Task: estimate the DD-PBE0 on HSE06 geometries result for Hf-site Nb in monoclinic HfO2 (charge 0, spin 1/2, about C1 symmetry, nucleus: Hf with 7 O at 2.04 to 2.24 Å, 3.41 Å from the atom with the most spin) (remark: hardly checked against measurements for such a metal; the isotropic part lacks core polarization).
Answer: ¹⁷⁷Hf Fermi contact hyperfine interaction 21.1 MHz and axial part (A∥ − A_iso)/2 of the ¹⁷⁷Hf hyperfine tensor 0.48 MHz

Task: estimate the DD-PBE0 on HSE06 geometries result for Si-site B complexed with Si-site B in 3C-CSi (3C polytype, charge -1, spin 1/2, about Cs symmetry, nucleus: Si with 4 C at 1.88 to 1.90 Å, 4.92 Å from the atom with the most spin, mean of 2 alike) (remark: the isotropic part lacks core polarization).
Answer: isotropic HFCC of ²⁹Si -9.98 MHz and b(²⁹Si) (A∥ = a + 2b) -2.24 MHz

Q: What does LDA give for an AbC AcB-stacked antiparallel heterobilayer of MgBr2 on HfSe2 (site order bottom to top, uppercase = anion, coherently strained layers) (remark: not checked against measurements)?
A: The VBM energy with the top-side vacuum level set to zero is -5.494 eV and the EC − E_vac,top is -5.094 eV.

Q: What does RPBE give for a single adsorbed Co atom on Co(0001) surface-alloyed with Sb to 25% of the top layer (remark: the added element's arrangement is assumed)?
A: The shortest distance to an Co atom at the transition state of the lowest-barrier hop is 2.17 Å, the elevation above the unadsorbed surface's outermost atom at the activated state of the easiest hop is 0.97 Å, the Bader charge at the saddle point for the most favorable hop is 0.13 e and the magnitude of the adatom's Hirshfeld magnetic moment (spin only) at the easiest hop's transition state is 1.86 Bohr magnetons.